Simulation summary

Within MACE-MPA-0 (machine-learned potential), YbH2 in Pnma, orthorhombic (+2% uniaxial strain along [100], other dimensions held) is found to have a strain-induced change in total energy of 1.329 meV/atom and a longitudinal stress in uniaxial tension (+) or compression (−) of 1.814 GPa. Within r2SCAN, HCoSe2 in Cmcm (at 5 GPa) is found to have an average volume per atom of 15.6 Å³/atom. Within PBE+D3, Ge4S7Se in P3m1, trigonal (+1% biaxial strain in the (0001) plane) is found to have a strain-induced change in total energy of 1.910 meV/atom and a mean in-plane stress σ_∥ (positive = tensile) of 1.441 GPa. Within GFN1-xTB (tight binding), WMoS4 in P-6m2, hexagonal (+1% biaxial strain in the (0001) plane) (remark: doubtful: it relaxed to a cell whose proportions differ from the given one's by over 8%) is found to have a strain-induced change in total energy of 2.273 meV/atom and a mean in-plane stress σ_∥ (positive = tensile) of 2.070 GPa. Within PET-OMat-S (machine-learned potential), Pb2MnCuO4 in P4/mmm, tetragonal is found to have a maximum phonon frequency at Γ (simulation cell) of 619.3 cm⁻¹. Sb4S3Se3 in P21/m, monoclinic (+0.5% biaxial strain in the (001) plane) was studied in PBE+D3(BJ), where its electron effective mass m* equals 0.39 mₑ. HfZrN2 in P-6m2 was studied in PET-MAD-S 1.6 (machine-learned potential) (remark: without LO-TO splitting), where its highest phonon wavenumber at q = 0 (without LO–TO splitting) equals 648 cm⁻¹. Mn2ZrTiO6 in R3, rhombohedral was studied in LDA, where its average volume per atom equals 10.7 Å³/atom.